DFT results

When a Zr atom (in C9H17N2Zr; bonded to 2 N and 5 C, and to 2 O of the surface) of the adsorbed product of the step ZrCp(NMe2)3 → Zr(C5H5)(NMe2)2* + NMe2* on ZnO(10-10) (wurtzite, clean surface) (coverage 0.75 × 10¹⁴ cm⁻²) is calculated with r²SCAN ΔSCF on r²SCAN+rVV10 geometries (remark: not checked against measurements; the product may have lower forms; less sure for a transition metal in a compound), the Zr 3d5/2 core-level binding-energy shift relative to Zr bonded to 3 N and 5 C in gaseous ZrCp(NMe2)3 is 1.53 eV, the initial-state part of the Zr 3d5/2 shift (relative to Zr bonded to 3 N and 5 C in gaseous ZrCp(NMe2)3) is 2.57 eV and the final-state (screening) part of the Zr 3d5/2 shift (relative to Zr bonded to 3 N and 5 C in gaseous ZrCp(NMe2)3) is -1.04 eV.
When nitrogen displaced off-center from the silicon lattice site in Pt₂Si (No. 139) is calculated with RPBE (remark: not checked against measurements; only metastable, as the same atoms are lower as a pair), the formation energy relative to the most stable N site in the extreme Pt-rich limit, where a native defect has zero formation energy is 0.58 eV.
We ran r²SCAN+rVV10 on the reaction La-O + HCl → La-Cl + H-O of one molecule with one La-O bond in amorphous La₂O₃ network (at one 2.78 Å bond picked for a low transition state and for a low product, with the attacked La bonded to 7 O, and the leaving O to 4 La at angles of 83°, 103° and 163° to the bond) (remark: a learned potential made the glass; the molecule falls apart with no barrier) and found that its calculated Γ-point band gap of the product supercell is 3.75 eV.
When the reaction NH3* → NH2* + H* on Ru(10-15) precovered with 1.2 chd per nm² (1.69 nm² cell, chd: 1,3-cyclohexadiene) is calculated with RPBE//rev-vdW-DF2 (remark: the clean surface's cell may differ in width), the TS energy shift, covered minus clean surface, gas-referenced is 0.50 eV.
When the (Mg_{Ga}–B_{Ga}) defect complex in GaN (charge 0, C1 symmetry, local vibrational mode: the 7th highest of 9, in a phonon gap) is calculated with r2SCAN (remark: its lab check passed, but had no case like this), the ¹¹B→¹⁰B isotope shift of the harmonic frequency for the defect's B atom is 4.0 cm^-1.
We ran ωB97X-D3(BJ) on the gas-phase protolysis Cu(P(CH3)3)Cp + HI → Cu(P(CH3)3)I + CpH and found that its length of the newly formed H–C bond in the second product is 1.11 Å and its Mayer bond order of the second product's new hydrogen–carbon bond is 0.92.
When a Ga atom (neighbours O at 1.81, 1.83, 1.84 and 1.86 Å; nearest metal Ga at 3.01 Å; 2.16 Å from the defect) at interstitial H (charge +1; as a hydroxyl; nearest metals Ga at 2.2 Å, Ga at 2.5 Å, In at 2.6 Å, Ga at 2.8 Å and Ga at 3.0 Å) in amorphous oxide of In and Ga in the atomic ratio 1:5 is calculated with HSE06 ΔSCF on r²SCAN geometries (remark: not checked against measurements; a learned potential made the glass; without the cell's charged background, about 0.2 eV higher per unit of positive charge), the E_B(Ga 2p) − ⟨E_B(Ga 2p, defect-free film)⟩ is 0.00 eV.
We ran HSE06 on the point defect Li_{C} in C (No. 227) (charge -2, spin 1/2, about C3v symmetry, nucleus: C with 4 C at 1.49 to 1.55 Å, 1.49 Å from the atom with the most spin, mean of 3 alike) and found that its ¹³C Fermi contact term a is -14.7 MHz, its anisotropic ¹³C HFC A_aniso (A∥ = A_iso + 2A_aniso) is 1.37 MHz, its net spin within the atom's Voronoi cell is -0.002 electrons, its net s-electron spin within the atom's projector augmented-wave sphere is -0.002 electrons and its net p-electron spin within the atom's projector augmented-wave sphere is -0.008 electrons.
We ran r2SCAN on the silicon vacancy at the vacancy-type Frank partial dislocation in Si (No. 227) (Burgers vector 1/3⟨111⟩, line along ⟨110⟩, fault plane (111), core structure: 5/7 ring, with every atom fourfold, one defect per 15.4 Å of line) and found that its ΔV_rel (bulk, q = 0) is -21.2 Å3.
We ran PBEsol on interstitial N next to a vacancy of Al in Pt2Al3 (P-3m1) (vacancy on the 1a Al site) (remark: not checked against measurements; a lower pair with a displaced host atom isn't counted; only metastable, as the same atoms are lower as a pair) and found that its formation energy relative to the most stable N site in the extreme Pt-rich limit, where a native defect has zero formation energy is 1.20 eV, its formation energy relative to the most stable N site in the extreme Al-rich limit, where a native defect has zero formation energy is 4.41 eV and its relative formation energy of N (most stable site = 0) at chemical potentials midway between the two limits is 2.53 eV.
We ran harmonic transition-state theory on optB88-vdW//rev-vdW-DF2 on the reaction CH3OH* → CH2OH* + H* on Rh(111) precovered with 11.9 F per nm² (1.01 nm² cell) (remark: the same calculation in rev-vdW-DF2 missed its lab check on clean surfaces' barriers; includes a transfer of charge that depends on the cell, and is probably overstated; the barrier may be too high, as the path starts above the reactants' lowest state; only an estimate, as no saddle converged) and found that its log10 of the reverse rate coefficient in s⁻¹ per surface site at 300 °C, for unit coverages of the reacting species is 2.0.
We ran PW6B95-D3(BJ)//ωB97X-D3(BJ) on the post-reactive complex for TaCl₅ + GeH₄ → TaHCl₄ + GeH₃Cl (ligand exchange, gas phase) (singlet state) (remark: not checked against measurements) and found that its ΔH(298 K) relative to separated reactants is 32.9 kJ mol⁻¹.